First-principles data

Crystal & System & Functional & Remark & Result \\
\hline
dissociation of adsorbed Ti(NH$_{3}$)I into adsorbed Ti(NH$_{2}$)I and H on the N/Ti-terminated TiN(100) surface & - & RPBE//rev-vdW-DF2 & - & E$_{a}$ from the adsorbed reactant 0.70 eV \\
Al(CH$_{3}$)$_{3}$I(ads) → Al(CH$_{3}$)$_{3}$(ads) + I(ads) on Al-terminated Al$_{3}$Ti(110) & - & optB88-vdW//rev-vdW-DF2 & the same calculation in rev-vdW-DF2 missed its lab check; only an estimate, as no saddle converged & E$_{a}$ from the adsorbed reactant 0.16 eV \\
I2(a) → 2 I(a) step on a TaSi$_{2}$(10$\bar{1}$2) slab with Si termination & - & rev-vdW-DF2 & this method missed its lab check; the saddle is mainly another motion than the bond's breaking & E$_{a}$ from the adsorbed reactant 0.04 eV; TS energy vs. gas-phase reactant -0.70 eV \\
the reaction Mo(NH3)Cl* → Mo(NH3)* + Cl* on Mo/N-terminated β-Mo2N(001) & - & optB88-vdW//rev-vdW-DF2 & the same calculation in rev-vdW-DF2 missed its lab check; the top lies below the separated reactants or products & E$_{a}$ from the adsorbed reactant 0.20 eV \\
dissociation of adsorbed WCl$_{3}$ into adsorbed WCl$_{2}$ and Cl on W(110) & - & r2SCAN+rVV10//rev-vdW-DF2 & the same calculation in rev-vdW-DF2 missed its lab check; the barrier may be far too high, as the path may not begin at the reactant's lowest pose; further bonds break past the saddle & E$_{a}$ from the adsorbed reactant 0.47 eV \\
reaction Rh(acac)(CO)2* → Rh(acac)(CO)* + CO* on Rh(111) precovered with 10.2 Si per nm² & 1.57 nm² cell, acac: acetylacetonate & optB88-vdW//rev-vdW-DF2 & the same calculation in rev-vdW-DF2 missed its lab check on clean surfaces' barriers & E$_{a}$ from the adsorbed reactant 0.80 eV; TS energy vs. gas-phase reactant -2.23 eV \\
dissociation of adsorbed CH$_{3}$C(O)NC into adsorbed CH$_{2}$C(O)NC and H on Ru(10$\bar{1}$5) & - & r2SCAN+rVV10//rev-vdW-DF2 & the same calculation in rev-vdW-DF2 missed its lab check & E$_{a}$ from the adsorbed reactant 0.34 eV \\
carbon-depositing step CCCC* → CCC* + C* on mixed aluminum/nickel-terminated NiAl(110) & - & RPBE//rev-vdW-DF2 & - & E$_{a}$ from the adsorbed reactant 1.51 eV \\
elementary step CHC(O)CHC* + * → CCHCO* + CH* on Mo(110) & - & rev-vdW-DF2 & this method missed its lab check & E$_{a}$ from the adsorbed reactant 0.64 eV \\
reaction Ir(EtCp)(cod)* → Ir(EtCp)* + cod* on Si-terminated IrSi(011) (axes b < a < c) & cod: 1,5-cyclooctadiene & RPBE//rev-vdW-DF2 & the path may rise further; the barrier may be far too high, as the path may not begin at the reactant's lowest pose; only an estimate, as no saddle converged; the reactant is unbound in this method, so this means little & E$_{a}$ from the adsorbed reactant 0.47 eV \\
elementary step SiCl$_{2}$CH$_{3}$* + * → CH$_{3}$* + SiCl$_{2}$* on Cu(111) & - & r2SCAN+rVV10//rev-vdW-DF2 & the same calculation in rev-vdW-DF2 missed its lab check & E$_{a}$ from the adsorbed reactant 1.28 eV \\
the reaction Ir(C2H4)* → Ir* + C2H4* on Ir(211) & - & rev-vdW-DF2 & this method missed its lab check & E$_{a}$ from the adsorbed reactant 0.67 eV \\
SiH$_{2}$F(ads) → SiH$_{2}$(ads) + F(ads) on Si-terminated NiSi$_{2}$(111) & - & optB88-vdW//rev-vdW-DF2 & the same calculation in rev-vdW-DF2 missed its lab check & E$_{a}$ from the adsorbed reactant 0.85 eV \\
reaction Pt(CH3)(cod)* → Pt(CH3)* + cod* on Si-terminated PtSi(011) (axes b < a < c) & cod: 1,5-cyclooctadiene & RPBE//rev-vdW-DF2 & a much lower path may exist; DFT didn't follow the whole path & E$_{a}$ from the adsorbed reactant 1.42 eV \\
CH$_{2}$NH$_{2}$* decomposition to CH$_{2}$* and NH$_{2}$* over the N-terminated (10$\bar{1}$1) facet of epsilon-TaN & - & r2SCAN+rVV10//rev-vdW-DF2 & the same calculation in rev-vdW-DF2 missed its lab check & E$_{a}$ from the adsorbed reactant 1.07 eV \\
the reaction CCHC* → CHC* + C* on Si/Ti-terminated C54-TiSi2(131) (axes a < b < c) & - & r2SCAN+rVV10//rev-vdW-DF2 & the same calculation in rev-vdW-DF2 missed its lab check; the barrier may be too low, as DFT didn't follow the whole path & E$_{a}$ from the adsorbed reactant 1.52 eV \\
CH$_{4}$(ads) → CH$_{3}$(ads) + H(ads) on Al-terminated Al$_{3}$Ta(110) & - & r2SCAN+rVV10//rev-vdW-DF2 & the same calculation in rev-vdW-DF2 missed its lab check & E$_{a}$ from the adsorbed reactant 1.75 eV; TS energy vs. gas-phase reactant 1.61 eV \\
the reaction CH3C(CH2)CH3* → CH3C(CH2)CH2* + H* on Al/Rh-terminated RhAl(110) & - & optB88-vdW//rev-vdW-DF2 & the same calculation in rev-vdW-DF2 missed its lab check & E$_{a}$ from the adsorbed reactant 0.83 eV; TS energy vs. gas-phase reactant -0.06 eV \\
CH$_{3}$N(CH)CH* fragmentation step giving CH$_{3}$NCH* + CH* on an IrAl(110) slab with an Al/Ir mixed termination & - & r2SCAN+rVV10//rev-vdW-DF2 & the same calculation in rev-vdW-DF2 missed its lab check & E$_{a}$ from the adsorbed reactant 1.55 eV \\
AlH(CH$_{3}$)$_{2}$Cl(ads) → Al(CH$_{3}$)$_{2}$Cl(ads) + H(ads) on Al-terminated RuAl(100) & - & optB88-vdW//rev-vdW-DF2 & the same calculation in rev-vdW-DF2 missed its lab check & E$_{a}$ from the adsorbed reactant 0.66 eV \\
the reaction NH* → H* + N* on Al-terminated θ-CuAl2(001) & - & RPBE//rev-vdW-DF2 & - & E$_{a}$ from the adsorbed reactant 1.79 eV \\
dissociation of adsorbed CH$_{3}$CC into adsorbed CH$_{2}$CC and H on the Ni/Si-terminated NiSi(111) surface & - & optB88-vdW//rev-vdW-DF2 & the same calculation in rev-vdW-DF2 missed its lab check & E$_{a}$ from the adsorbed reactant 0.73 eV \\
the reaction NH2* → NH* + H* on Co/Si-terminated CoSi2(110) & - & optB88-vdW//rev-vdW-DF2 & the same calculation in rev-vdW-DF2 missed its lab check & E$_{a}$ from the adsorbed reactant 1.21 eV \\